compound & space group & case & theory & cleaving energy [J m-2] \\
\hline
AgAuCl4 & C2/c & sheet, 2 layers & PET-MAD-S 1.6+D3(BJ) (machine-learned potential) & 0.25 \\
Bi2Sb4SeTe8 & No. 8 & 2D sheet, 1 monolayer & r²SCAN+D3(BJ) & 0.31 \\
ZrTe & P4/nmm & sheet, 1 layer & r²SCAN+D3(BJ) & 0.62 \\
Te2As2S & P-1 & sheet, 1 layer & r²SCAN+D3(BJ)-ATM & 0.27 \\
tin selenide Sn2Se3 & No. 164 & 2D sheet, 1 monolayer & optB88-vdW & 0.42 \\
zirconium tin selenide ZrSnSe4 & No. 44 & 2D sheet, 2L & vdW-DF2 & 0.28 \\
tin zinc oxide Sn2ZnO3 & No. 31 & 2D sheet, 2L & r²SCAN+D3(BJ) & 0.36 \\
MoReS3Te & Pmn21 & sheet, 1 layer & r²SCAN+D3(BJ)-ATM & 0.39 \\